{"compound": "GaN", "system": "nearest-neighbor Mg_{Ga}–Ca_{Ga} pair, charge 0, spin 1, about C1 symmetry, nucleus: Ca with 4 N at 2.19 to 2.27 Å, part of the defect, 2.23 Å from the atom with the most spin", "method": "DD-PBE0 on HSE06 geometries", "remark": "the isotropic part lacks core polarization", "isotropic ⁴³Ca hyperfine coupling a [MHz]": -15.3, "anisotropic ⁴³Ca hyperfine constant b (A∥ = a + 2b) [MHz]": -3.00}